* HfWS2Se2, sheet: RPBE work function 4.94 eV
* GeYSbTe4, two-dimensional structure, lattice parameters set to GeBiSbTe4 values: PBEsol (remark: doubtful) work function 5.15 eV
* TaO$_{2}$, nanosheet: PBE work function 6.85 eV
* ZnIn$_{2}$S$_{4}$, nanosheet: PBE (remark: doubtful) work function 6.77 eV
* ReMoSe$_{3}$S, nanosheet: PBE+SOC (remark: doubtful) work function 4.39 eV
* TiTe$_{2}$, nanosheet: PBEsol work function 4.88 eV
* SbVN$_{2}$Cl$_{2}$, nanosheet, in-plane ε$_{xx}$ = ε$_{yy}$ = +1.6%: MS2 work function 5.80 eV
* HfSeTe, nanosheet: PBEsol (remark: doubtful) work function 4.83 eV
* MoSeTe, nanosheet, in the HfSeTe lattice: PBEsol (remark: doubtful) work function 4.95 eV
* CuAlAsI, nanosheet, in-plane ε$_{xx}$ = ε$_{yy}$ = +4.8%: PBE (remark: doubtful) work function 4.42 eV
* HfPtS$_{2}$Te$_{2}$, nanosheet, uniaxial strain of +0.75% parallel to the shortest primitive vector: PBE work function 4.57 eV
* GeSe$_{2}$, nanosheet: PBEsol work function 5.54 eV
* NbTe$_{2}$, nanosheet: r2SCAN work function 5.17 eV
* AuGaSSe, nanosheet: PBE (remark: doubtful) work function 4.68 eV
* Re3S4Se2, sheet: PBEsol (remark: doubtful) work function 4.13 eV
* Pt2STe, sheet: r2SCAN (remark: doubtful) work function 4.69 eV
* TaTe$_{2}$, nanosheet: PBEsol work function 4.51 eV
* TiSnS$_{2}$Se$_{2}$, nanosheet, in-plane ε$_{xx}$ = ε$_{yy}$ = +1%: LDA work function 6.14 eV
* TiVS4, sheet: HSE06 (remark: doubtful: this k-mesh is coarse for a metal) work function 5.91 eV
* TaWS$_{4}$, nanosheet, in-plane ε$_{xx}$ = ε$_{yy}$ = +3.6%: PBE work function 5.93 eV
* TiSeTe, nanosheet: LDA work function 5.42 eV
* NbMoSe$_{4}$, nanosheet: LDA work function 5.76 eV
* TiS$_{2}$, nanosheet: PBEsol work function 5.76 eV
* W2SSe3, sheet, +1% biaxial strain in its plane: PBEsol work function 5.13 eV
* NiFePBr, nanosheet, uniaxial strain of +1.6% in the sheet plane, transverse to the shortest primitive vector, no Poisson relaxation: optB88-vdW (remark: doubtful) work function 4.99 eV
* ScVTe10, sheet: PBEsol (remark: doubtful) work function 4.80 eV
* WTe$_{2}$, nanosheet, uniaxial strain of +4% in the sheet plane, transverse to the shortest primitive vector: MS2 work function 4.51 eV
* Fe2PCl, sheet, -0.5% uniaxial strain along a shortest lattice vector: PBEsol (remark: doubtful: the cells may differ in a second way, such as a distortion that only some of them made, so their differences needn't come from the stated change) work function 5.41 eV
* TiVTe$_{4}$, nanosheet: PBEsol work function 4.78 eV
* ZnIn$_{2}$Te$_{4}$, nanosheet: r2SCAN (remark: doubtful) work function 5.98 eV
* LuNbSe$_{4}$, nanosheet, uniaxial strain of -0.75% in the sheet plane, transverse to the shortest primitive vector: PBE work function 5.67 eV
* TiSe$_{2}$, nanosheet: LDA work function 5.66 eV